DFT results

r2SCAN predicts that interstitial oxygen in amorphous indium gallium zinc oxide (In:Ga:Zn = 4:2:3) (at a site where it rests at charge 0 as a peroxide ion, with O bonded to Zn at 1.91 Å, Zn at 2.05 Å, and O bonded to In at 2.13 Å, In at 2.28 Å, In at 2.52 Å, Fermi level at the conduction band minimum, against ½O2) (remark: a learned potential made the glass; not checked against measurements, and a related check on crystals missed; one site in one model) has a formation energy (charge 0) of 0.64 eV and a formation energy (charge -2) of 0.08 eV.
rev-vdW-DF2 gives BH2F adsorbed on Rh(111) (remark: this method missed its lab check; some starts fell apart, so it may be short-lived) an adsorption energy (negative if bound) of -0.10 eV and a formation energy (against BH3(g), HF(g) and H2(g)) of -1.52 eV.
r2SCAN+rVV10 gives the band of the symmetric C-H stretch of CH3 bonded to N (4 modes per cell) at the reacting site after the step O-H* + HfCp(NMe2)3 → O-Hf(C5H5)(NMe2)2* + HNMe2 on OH-terminated α-cristobalite SiO2(101) with 4.9 single Si-OH groups per nm² (A_cell = 1.6 nm²) (remark: not checked against measurements; the product may have lower forms) an infrared intensity (per cell, field normal to the surface) of 41 km/mol.
transition-state theory on optB88-vdW//r2SCAN+rVV10 predicts that the reaction EtOH → OEt* + H* (by O-H scission; EtOH = ethanol) on amorphous MoO3 with 4.1 × 10¹⁴ OH/cm² (model of Mo native oxide) (1.46 nm² surface unit cell, gas-phase pressure of 10 Pa) (remark: r2SCAN+rVV10 missed its lab check on sticking probabilities; a lower path may exist; one patch of a glass that a learned potential made; with estimated vibrations) has a log10 of the rate constant of the reaction from the adsorbed state in s⁻¹ (250 °C) of 1.5.
r2SCAN predicts that SiGe (F-43m) with Tl replacing 1.56% of the Ge atoms (3.7×10²⁰ cm⁻³) (ordered alloy phase, periodic dopants in the neutral charge state, undoped r2SCAN lattice vectors, spin-orbit effects omitted) (remark: not checked against measurements) has a Fermi level below the valence band edge (undoped host with as many holes in rigid bands) of 0.190 eV and a density of states at the Fermi level (undoped host with as many holes in rigid bands) of 3e+21 per eV per cm³.
optB88-vdW//rev-vdW-DF2 gives the elementary step HCOOH* → HCOO* + H* on Br-covered Mo(110) with 5.3 preadsorbed Br atoms per nm² (lateral cell area: 1.12 nm²) (remark: the same calculation in rev-vdW-DF2 missed its lab check on clean surfaces' barriers; the layer rearranges into a higher form than its reference, and a lower one may exist; any barrier to entering the layer is left out) an energy of the transition state relative to the gas-phase reactant of -0.58 eV.
DD-PBE0 on HSE06 geometries gives the H(i)–Vac(Si) center in 4H-carborundum (4H polytype, charge 0, spin 3/2, on the hexagonal site of Si, about C3v symmetry, nucleus: Si with 4 C at 1.85 to 1.89 Å, 1.85 Å from the atom with the most spin, mean of 3 alike) (remark: a state with opposed spins is lower; not HSE06's ground state; the isotropic part lacks core polarization) an isotropic ²⁹Si hyperfine coupling a of 9.71 MHz and an axial ²⁹Si hyperfine coupling b (A∥ = a + 2b) of 0.11 MHz.
rev-vdW-DF2 predicts that SiHI* → SiI* + H* on the Si-terminated C54-TiSi2(111) surface (remark: not checked against measurements) has a reaction energy (each species adsorbed separately) of 0.00 eV.
PBE0-D3(BJ) gives the gas-phase reaction GeBr4 → GeBr3 + Br a Ge-Br distance to the leaving ligand in the reactant of 2.276 Å, a total Wiberg-Mayer bond order to the leaving ligand of 0.92, a relaxed force constant of the bond that breaks of 218 N/m, a Bader charge on the leaving ligand in the reactant of -0.40 e and an electronic dissociation energy to unrelaxed fragments of 310 kJ/mol.
transition-state theory on r2SCAN+rVV10 gives MoO2Cl2 adsorbed on a full inhibitor layer of ethanol (bound by EtOH + OH* → C2H5O* + H2O; 5.9 per nm²) on amorphous HfO2 with 6.7 OH per nm² (1.19 nm² cell, gas at 10 Pa) (remark: not checked against measurements; one patch of a glass that a learned potential made; with estimated vibrations) a log10 of the equilibrium fractional coverage by the intact molecule, ignoring reactions (400 °C) of -9.3.
r2SCAN+rVV10 gives one Pb atom on a perfect, vacancy-free 1H-WS2 ML sheet (freestanding) (saddle-point geometry for through-sheet diffusion) a distance from the sheet's mid-plane of 1.37 Å, a Bader charge of Pb of 0.78 e, a Hirshfeld moment of Pb of 0.00 μB, a net spin moment of 0 μB, a shortest Pb-S distance of 2.30 Å and a shortest Pb-W distance of 2.58 Å.
PBEsol predicts that C interstitial at the asymmetric 64° (8 -9 1 12)/(3 2 -5 -18) grain boundary in hcp Ru (site 21 of 106, sorted from most to least stable with an ML potential, 0.8 solute atoms nm⁻²) (remark: not checked against measurements) has a segregation energy from its most stable site in bulk Ru (negative if bound) of -1.00 eV.
PBEsol + non-self-consistent spin-orbit coupling on rescaled r2SCAN geometries predicts that a suspended (110)-oriented film, 1.72 nm in thickness, of PtAl [P213, no. 198] (30 atomic planes, both surfaces ending in Al 0.65 Å above the adjacent Al/Pt plane as cut, [001] transport direction, at 300 K) (remark: not checked against measurements) has a ballistic conductance per width (Fermi level shifted by -0.2 eV) of 6.05 G₀/nm, a ballistic conductance per width (Fermi level shifted by -0.1 eV) of 6.02 G₀/nm, a ballistic conductance per width (Fermi level shifted by +0.1 eV) of 6.66 G₀/nm and a ballistic conductance per width (Fermi level shifted by +0.2 eV) of 5.98 G₀/nm.
scalar-relativistic r2SCAN predicts that an isolated pair of neutral Te and Cs atoms (lowest electronic state found) has a highest occupied orbital energy (0.35 Å apart) of -2.65 eV, a highest occupied orbital energy (0.4 Å apart) of -3.64 eV, a highest occupied orbital energy (0.45 Å apart) of -3.47 eV, a highest occupied orbital energy (0.5 Å apart) of -6.13 eV, a highest occupied orbital energy (0.6 Å apart) of -4.99 eV and a highest occupied orbital energy (0.7 Å apart) of -4.38 eV.
r2SCAN-D4//ωB97X-D3(BJ) gives the gas-phase ion-pair formation e⁻ + Zr(NMe2)4 → Zr(NMe2)3⁺ + NMe2⁻ + e⁻ (remark: not checked against measurements) a thermochemical threshold energy at 0 K of 8.26 eV.
r2SCAN on r2SCAN+rVV10 geometries predicts that the adsorbed product of the step Mo(CO)6 → Mo(CO)5* + CO* on clean W(110) surface (at a coverage of 0.88/nm²) (remark: the product may have lower forms) has a work function with the adsorbate of 5.25 eV.
PBEsol ΔSCF on HSE06 geometries predicts that a Ga atom (bonded to 1 O at 1.99 Å and 3 As at 2.45 to 2.63 Å; 0.7 Å into the GaAs from the interface) in a stack of HfO2 layer on the (110) surface of GaAs (remark: atoms' shifts narrowly missed their lab check; one small model of the interface) has a core-level Ga 2p binding-energy shift (relative to the mean line inside the GaAs) of 0.33 eV, an initial-state part of the Ga 2p shift (relative to the mean line inside the GaAs) of 0.00 eV and a final-state (screening) part of the Ga 2p shift (relative to the mean line inside the GaAs) of 0.33 eV.
HSE06 on r2SCAN+rVV10 geometries predicts that a free-standing (110) film of 6 cation layers cut from tetragonal (P42/nmc) Hf0.5Zr0.5O2 (indexed on a 3.6 × 3.6 × 5.2 Å cell, Hf and Zr in alternate planes, at +1.5% biaxial strain, bare, held to its symmetry) (remark: not checked against measurements; keeps its phase only while its symmetry is held; the k-mesh can miss a band edge) has an ionisation energy (mean of both faces) of 7.94 eV, an electron affinity (mean of both faces) of 3.20 eV and a calculated band gap (counting any surface states) of 4.74 eV.
scalar-relativistic Hartree-Fock gives the B + Hf system (two neutral atoms in free space) (head-on approach along the lowest potential curve found, at the stated c.m. energy) (remark: not checked against measurements) a distance of closest approach (at 1000 eV) of 0.4121 Å and a distance of closest approach (at 3000 eV) of 0.2684 Å.
HSE06 gives Ir(i) in alpha-aluminum(III) oxide [R-3c, no. 167] (net magnetization 1 μB (q = +2), 0 μB (q = +1)) (remark: such values missed their lab check) a relaxation energy (charge +2, from the geometry of charge +1) of 1.92 eV, a Huang Rhys factor (charge +2, from the geometry of charge +1) of 64, an effective phonon energy (charge +2, along the +2/+1 configuration coordinate) of 26 meV, a relaxation energy (charge +1, from the geometry of charge +2) of 1.93 eV, a Huang Rhys factor (charge +1, from the geometry of charge +2) of 57 and an effective phonon energy (charge +1, along the +2/+1 configuration coordinate) of 29 meV.
LAK on r2SCAN geometries gives a Ga atom (bonded to 4 O at 1.79 to 1.87 Å) in amorphous 10:1:1 indium-gallium-zinc oxide (pristine structure from quench run 2) (remark: such values missed their lab check; a learned potential made the glass) a quadrupole coupling C_Q of ⁷¹Ga of -14.8 MHz.
HSE06 gives the Vac(O)–Al(Zn) center in indium gallium zinc oxide (InGaZnO4) [P2/m, no. 10] (ordered-cation cell, O site, neighbours 3 In + 1 Zn, d_avg = 2.12 Å, M = 1 μB (q = +2), M = 0 μB (q = +1), metastable at q = +1) (remark: one charge is never the lowest (negative U); the pair isn't bound at some charges; such energies were too low in their lab check) a vertical photoionization energy (electron release from charge +1) of 1.49 eV and a vertical emission energy if radiative (hole capture at charge +1) of 1.53 eV.
LC-ωPBE-D3(BJ)/SMD//B3LYP-D4 predicts that H3PO4 + SiH(OSiH3)3 → P(O)(OH)2(OSiH(OSiH3)2) + SiH3(OH) in water (non-ionized species at 1 mol·L⁻¹ in pure water, solvent not modeled explicitly) (remark: checked against only a few measurements) has a Gibbs energy of reaction at 25 °C of 11.6 kJ/mol.
LC-ωPBE-D3(BJ)/SMD//B3LYP-D4 gives the aqueous cleavage of the Si-N bond of Si(NH2)3-NH2 (a cluster model of silicon nitride) by NH2OH (by its O) (explicit solvation by 3 further H2O, 1 mol dm⁻³ etchant, by an associative mechanism) (remark: this method missed its lab check; ωB97M-V's Si-N barriers are far below those from measured etch rates) a Gibbs energy barrier at 25 °C (largest rise from the reactants or any minimum reached first) of 61.8 kJ/mol and a log10 of the Eyring rate per bond in s⁻¹ (25 °C, 1 mol/L of etchant) of 2.0.